First-principles data

formula, symmetry, system, theory, remark, result
Sc₂AlN₃, I4/mmm, at 1.5 gigapascals, HSE06 hybrid DFT, -, softest optical mode frequency at q = 0 (negative if unstable) 83.27 cm⁻¹
SnHfSi₂O₈, Cmm2, -, PET-OMAD-S (machine-learned potential), -, compression modulus 233 GPa
Cs₅F₄Cl, C2/m, -, DFT-LDA, -, "theoretical direct gap Eg,dir 5.374 eV"
A-type lanthanum sesquioxide, -, "+1.5% uniaxial deformation along [11̄00], cell otherwise fixed", DFT (PBEsol), -, "ΔE vs. the undeformed cell 2.341 meV atom⁻¹; σ (uniaxial, tension positive) 3.102 GPa"
barium divanadate (Ba₂V₂O₇), C2/m, -, vdW-DF-C09, -, atomic volume 17 A^3/atom
Br₄ICl₃, Imm2, -, rVV10, -, mean I–neighbor distance (2 nearest neighbors) 2.655 angstrom
Mg₂BeTe₃, Cc, -, MACE-MPA-0 (machine-learned potential), -, atomic volume 30 A^3/atom
V4Rh4Ga2BiSb, I-4, -, r2SCAN meta-GGA, doubtful, orientationally averaged effective hole mass (harmonic average) 0.805 m₀